Computed values

Within r2SCAN, NaTa9Bi2 (P4/mmm) is found to have a ⟨γ⟩_Wulff of 0.70 J m-2, a fraction of the Wulff shape covered by the predominant {hkl} family of 70 %, an ECS flatness of 4.49, an elongation of the Wulff shape of 1 and a nanoparticle formation energy (size 5 nm) of 0.142 eV atom⁻¹. ordered Hf0.5Zr0.5GeO4 (I-4, no. 82) was studied in PBEsol, where its ⟨γ⟩_Wulff equals 1.39 J m-2, its fraction of the Wulff shape covered by the predominant {hkl} family equals 37 %, its ECS flatness equals 1.25, its elongation of the Wulff shape equals 1, its sphericity of the Wulff shape equals 0.93 and its nanoparticle formation energy (size 5 nm) equals -2.539 eV atom⁻¹. Cs2In2P4Si (Ibam, no. 72) was studied in r2SCAN+rVV10, where its ⟨γ⟩_Wulff equals 0.54 J m-2, its fraction of the Wulff shape covered by the predominant {hkl} family equals 34 %, its ECS flatness equals 1.54, its elongation of the Wulff shape equals 1.01, its sphericity of the Wulff shape equals 0.92 and its nanoparticle formation energy (size 5 nm) equals -0.391 eV atom⁻¹. Br2Cl6HfI4Mo6S14 (C2/m, no. 12) was studied in r2SCAN+rVV10, where its ⟨γ⟩_Wulff equals 0.24 J m-2, its fraction of the Wulff shape covered by the predominant {hkl} family equals 44 %, its ECS flatness equals 1.65, its elongation of the Wulff shape equals 1.03, its sphericity of the Wulff shape equals 0.83 and its nanoparticle formation energy (size 5 nm) equals -0.852 eV atom⁻¹. Within r2SCAN, B10Hf4PbTlZr2 (P3m1, no. 156) is found to have a ⟨γ⟩_Wulff of 0.89 J m-2, a fraction of the Wulff shape covered by the predominant {hkl} family of 76 %, an ECS flatness of 6.77 and an elongation of the Wulff shape of 1. KNaLa4Ge2Te3 (P3m1) was studied in PBEsol, where its ⟨γ⟩_Wulff equals 0.20 J m-2, its fraction of the Wulff shape covered by the predominant {hkl} family equals 71 %, its ECS flatness equals 5.37, its elongation of the Wulff shape equals 1, its sphericity of the Wulff shape equals 0.57 and its nanoparticle formation energy (size 5 nm) equals -1.007 eV atom⁻¹. ordered W0.5Mo0.5O3 (P21/c, no. 14) was studied in r2SCAN+U (remark: with most of the surface rearranged), where its ⟨γ⟩_Wulff equals 0.57 J m-2, its fraction of the Wulff shape covered by the predominant {hkl} family equals 45 %, its ECS flatness equals 1.44, its elongation of the Wulff shape equals 1.38 and its nanoparticle formation energy (size 5 nm) equals -1.946 eV atom⁻¹. Within r2SCAN+rVV10, CsCl-type BrRb is found to have a ⟨γ⟩_Wulff of 0.27 J m-2, an ECS flatness of 1, an elongation of the Wulff shape of 1, a sphericity of the Wulff shape of 0.96 and a nanoparticle formation energy (size 5 nm) of -1.913 eV atom⁻¹. Within r2SCAN, Li2O9Si4 (P-1, no. 2) is found to have a ⟨γ⟩_Wulff of 0.58 J m-2, a fraction of the Wulff shape covered by the predominant {hkl} family of 75 %, an ECS flatness of 5.6, an elongation of the Wulff shape of 1.08, a sphericity of the Wulff shape of 0.57 and a nanoparticle formation energy (size 5 nm) of -2.790 eV atom⁻¹. Within r2SCAN+rVV10, ordered GaW1.5Mo1.5Te3 (P-6, no. 174) is found to have a ⟨γ⟩_Wulff of 0.34 J m-2, an ECS flatness of 1, an elongation of the Wulff shape of 4.69, a sphericity of the Wulff shape of 0.72 and a nanoparticle formation energy (size 5 nm) of -0.025 eV atom⁻¹. CsKAgPO4 (Pnma) was studied in r2SCAN, where its ⟨γ⟩_Wulff equals 0.32 J m-2, its fraction of the Wulff shape covered by the predominant {hkl} family equals 45 %, its ECS flatness equals 1.07, its elongation of the Wulff shape equals 1.18, its sphericity of the Wulff shape equals 0.91 and its nanoparticle formation energy (size 5 nm) equals -1.953 eV atom⁻¹. ordered ZrSiSe0.5S0.5 (P4mm, no. 99) was studied in r2SCAN, where its ⟨γ⟩_Wulff equals 0.53 J m-2, its fraction of the Wulff shape covered by the predominant {hkl} family equals 74 %, its ECS flatness equals 5.77, its elongation of the Wulff shape equals 1, its sphericity of the Wulff shape equals 0.59 and its nanoparticle formation energy (size 5 nm) equals -1.149 eV atom⁻¹. N10Pb2Zr11 (P-3m1, no. 164) was studied in r2SCAN, where its ⟨γ⟩_Wulff equals 0.25 J m-2, its fraction of the Wulff shape covered by the predominant {hkl} family equals 90 %, its ECS flatness equals 16.41, its elongation of the Wulff shape equals 1 and its sphericity of the Wulff shape equals 0.33. BaFe3Si3 (P63/m) was studied in r2SCAN, where its ⟨γ⟩_Wulff equals 0.62 J m-2, its fraction of the Wulff shape covered by the predominant {hkl} family equals 77 %, its ECS flatness equals 1, its elongation of the Wulff shape equals 2.53, its sphericity of the Wulff shape equals 0.83 and its nanoparticle formation energy (size 5 nm) equals 0.065 eV atom⁻¹. Within r2SCAN, Zr2CoSb2 (F-43m) is found to have a ⟨γ⟩_Wulff of 1.36 J m-2, an ECS flatness of 1, an elongation of the Wulff shape of 1, a sphericity of the Wulff shape of 0.97 and a nanoparticle formation energy (size 5 nm) of -0.441 eV atom⁻¹. AsBiO3 (Pna21, no. 33) was studied in r2SCAN, where its ⟨γ⟩_Wulff equals 0.35 J m-2, its fraction of the Wulff shape covered by the predominant {hkl} family equals 41 %, its sphericity of the Wulff shape equals 0.85 and its nanoparticle formation energy (size 5 nm) equals -1.251 eV atom⁻¹. Ag33Sr20 (Cm, no. 8) was studied in r2SCAN+rVV10, where its ⟨γ⟩_Wulff equals 0.67 J m-2, its fraction of the Wulff shape covered by the predominant {hkl} family equals 28 %, its ECS flatness equals 1.78, its elongation of the Wulff shape equals 1.08 and its nanoparticle formation energy (size 5 nm) equals -0.079 eV atom⁻¹. Within r2SCAN, Na4OPtS2 (Pbam, no. 55) is found to have a ⟨γ⟩_Wulff of 0.49 J m-2, a fraction of the Wulff shape covered by the predominant {hkl} family of 44 %, an ECS flatness of 1.23, an elongation of the Wulff shape of 1.73, a sphericity of the Wulff shape of 0.81 and a nanoparticle formation energy (size 5 nm) of -1.087 eV atom⁻¹. Al3CoIr2 (P4/mmm, no. 123) was studied in r2SCAN, where its ⟨γ⟩_Wulff equals 2.26 J m-2, its ECS flatness equals 1.01, its elongation of the Wulff shape equals 1, its sphericity of the Wulff shape equals 0.92 and its nanoparticle formation energy (size 5 nm) equals -0.650 eV atom⁻¹. Within r2SCAN+rVV10, C20CsHf25Sb10 (C2/m, no. 12) is found to have a ⟨γ⟩_Wulff of 0.45 J m-2 and a fraction of the Wulff shape covered by the predominant {hkl} family of 84 %. Within r2SCAN, Ba5O28Ru8 (C2/m, no. 12) is found to have a ⟨γ⟩_Wulff of 0.44 J m-2, a fraction of the Wulff shape covered by the predominant {hkl} family of 61 %, an ECS flatness of 3.29, an elongation of the Wulff shape of 1 and a nanoparticle formation energy (size 5 nm) of -1.533 eV atom⁻¹. Within r2SCAN+rVV10, CsLiSnS3 (P-1) is found to have a ⟨γ⟩_Wulff of 0.27 J m-2, a fraction of the Wulff shape covered by the predominant {hkl} family of 17 %, an ECS flatness of 1.5, an elongation of the Wulff shape of 1.29, a sphericity of the Wulff shape of 0.88 and a nanoparticle formation energy (size 5 nm) of -1.011 eV atom⁻¹. Within r2SCAN, C2GeN2Ti5 (R-3m, no. 166) (face: (1 0 13)) is found to have a ⟨γ⟩_Wulff of 1.52 J m-2, an ECS flatness of 1, an elongation of the Wulff shape of 1.09, a sphericity of the Wulff shape of 0.82, a nanoparticle formation energy (size 5 nm) of -1.170 eV atom⁻¹ and a percentage of total facet area from the {1 0 13} form in the equilibrium morphology of 0.00 %. α-PbO2-type GeO2 (Pbcn) was studied in r2SCAN, where its ⟨γ⟩_Wulff equals 1.41 J m-2, its fraction of the Wulff shape covered by the predominant {hkl} family equals 31 %, its ECS flatness equals 1.16, its elongation of the Wulff shape equals 1.02, its sphericity of the Wulff shape equals 0.95 and its nanoparticle formation energy (size 5 nm) equals -1.680 eV atom⁻¹.